DFT results

compound; symmetry; theory; result
PtTe2Se2; #12; r2SCAN+rVV10; "σ_abs/V for a small spherical nanoparticle in water at λ = 400–700 nm 17 μm²/μm³; σ_abs/V for a small spherical nanoparticle in water at λ = 700–1350 nm 4.4 μm²/μm³"
K2LiSbO4; #82; HSE06; "calculated lowest direct bandgap 4.66 eV; calculated Eg^SOC 4.66 eV; calculated minimum direct band gap with spin-orbit coupling 4.66 eV"
HfTi2N3; Immm; r²SCAN; "ε2 at 0.5 eV excluding the intraband (Drude) term 25; ε2 at 0.75 eV excluding the intraband (Drude) term 46; ε2 at 1 eV excluding the intraband (Drude) term 14; ε2 at 1.25 eV excluding the intraband (Drude) term 7.2; ε2 at 1.5 eV excluding the intraband (Drude) term 4.1; ε2 at 2 eV excluding the intraband (Drude) term 2.1"
CsTcHBr6; P-1; r2SCAN+rVV10; "minimum hydrogen–bromine bond distance d_min 1.70 Å; minimum technetium–bromine bond distance d_min 2.49 Å; minimum cesium–bromine bond distance d_min 3.71 Å"